DFT results

4H-SiC, Ti on the C site (Ti_{C}), substitutional site 2b, coordination number 4 with Si ligands, mean bond length at the site 1.88 Å / G₀W₀@r²SCAN + r²SCAN relaxation energies (remark: less sure for a partly filled d or f shell; the host's gap may be too narrow; not converged with the cell's size; not checked against measurements) / (2+/1+) level relative to the valence band maximum: 1.76 eV
beta-Si3N4, Ge on the N site (Ge_{N}), N sublattice position coordinated by 3 Si atoms, mean separation 1.74 Å, total spin magnetization 1 μB (charge state 0), 0 μB (charge state -1), metastable state of the 0 defect / HSE06 (remark: one charge is never the lowest (negative U); it has rearranged away from the named sites) / (0/1-) level relative to the valence band maximum: 2.44 eV / (0/1-) level's depth below the conduction band minimum: 3.33 eV
Hf_W + H adatom pair in a suspended 2H-WS2 monolayer / HSE06 (remark: the same atoms are lower as another defect; such values missed their lab check) / (0/1-) level relative to the valence band maximum: 0.84 eV / (0/1-) level's depth below the conduction band minimum: 1.52 eV / absolute (0/-1) transition level (vacuum level = 0): -5.27 eV
single interstitial Co atom in a-Si3N4, ground-state site in each structural model, averaged over models / HSE06 on r²SCAN geometries (remark: not checked against measurements; a learned potential made the glass; the guest binds to a flaw of the glass in some cells; this method may prefer other sites) / (0/1-) level relative to the valence band maximum: 2.72 eV
monoclinic HfO2 (P21/c), Se on O's site, on the O site with 3 Hf neighbours at a mean 2.08 Å, net spin 1 μB at charge +1 and 0 μB at charge 0 / r2SCAN (remark: it has rearranged away from the named sites; one charge is never the lowest (negative U); this method missed its lab check) / (1+/0) level relative to the valence band maximum: 1.30 eV / (1+/0) level's depth below the conduction band minimum: 3.29 eV
V_S vacancy in freestanding 1L-MoS2 (2H phase) at biaxial strain ε = +4% (tensile) / r²SCAN+rVV10 (remark: such values missed their lab check) / (0/1-) level relative to the valence band maximum: 0.88 eV / (0/1-) level's depth below the conduction band minimum: 0.00 eV / absolute (0/-1) transition level (vacuum level = 0): -5.03 eV
diamond cubic Si (Fd-3m), Au on Si's site / r²SCAN with HSE06 band edges (remark: spin-orbit coupling matters here, and is left out; less sure for a partly filled d or f shell) / (1+/0) level relative to the valence band maximum: 0.41 eV / (1+/0) level's depth below the conduction band minimum: 0.73 eV / (0/1-) level relative to the valence band maximum: 0.82 eV / (0/1-) level's depth below the conduction band minimum: 0.32 eV; vs measured: Si (Fd-3m): defect level above the valence band = 0.35 eV (for Au, donor level), defect level below the conduction band = 0.8 eV (for Au, donor (+/0), substitutional), defect level above the valence band = 0.57 eV (for Au, acceptor level), defect level below the conduction band = 0.55 eV (for Au, acceptor)
a vacancy of S in free-standing monolayer PdS2 (pentagonal) / HSE06 (remark: such values missed their lab check) / (1-/2-) level relative to the valence band maximum: 2.71 eV / (1-/2-) level's depth below the conduction band minimum: -0.52 eV / absolute (-1/-2) transition level (vacuum level = 0): -3.49 eV
h-BN, Pt interstitial (Pt_{i}) / DD-RSH-CAM (remark: a lower state may be missing; spin-orbit coupling matters here, and is left out; less sure for a partly filled d or f shell; this method missed its lab check) / (2+/1+) level relative to the valence band maximum: 0.87 eV / (2+/1+) level's depth below the conduction band minimum: 5.86 eV / (1+/0) level relative to the valence band maximum: 2.10 eV / (1+/0) level's depth below the conduction band minimum: 4.63 eV / (0/2-) level relative to the valence band maximum: 5.36 eV / (0/2-) level's depth below the conduction band minimum: 1.37 eV
argutite (GeO2), N interstitial (N_{i}) / DD-RSH-CAM (remark: a lower state may be missing; the host's gap may be too wide; this method missed its lab check) / (1+/0) level relative to the valence band maximum: 2.65 eV / (1+/0) level's depth below the conduction band minimum: 2.59 eV / (0/1-) level relative to the valence band maximum: 4.22 eV / (0/1-) level's depth below the conduction band minimum: 1.02 eV
YAG (Y3Al5O12) (Ia-3d), Ru on the Y site (Ru_{Y}) / r²SCAN with HSE06 band edges (remark: less sure for a partly filled d or f shell; an unsure finite-size correction; the carriers may be the host's own; a charge may not be stable; the host's gap may be too narrow) / (3+/2+) level relative to the valence band maximum: 0.34 eV / (3+/2+) level's depth below the conduction band minimum: 5.91 eV
wurtzite GaN (P63mc), K on Ga's site, net spin 1 μB at charge -1 and 0 μB at charge -2 / HISS (remark: this method missed its lab check) / (1-/2-) level relative to the valence band maximum: 2.01 eV / (1-/2-) level's depth below the conduction band minimum: 2.05 eV